crystal & space group & case & theory & remark & hydrostatic tensile stress (at 12% mean linear strain) [GPa] & hydrostatic tensile stress (at 14% mean linear strain) [GPa] & hydrostatic tensile stress (at 16% mean linear strain) [GPa] & hydrostatic tensile stress (at 18% mean linear strain) [GPa] & hydrostatic tensile stress (at 20% mean linear strain) [GPa] \\
\hline
Al$_{3}$Sc & Pm$\bar{3}$m & L12, hydrostatic tensile loading & RPBE & past the first instability in r2SCAN & 13.1 & 13.4 & 13.4 & 13.3 & 13.0 \\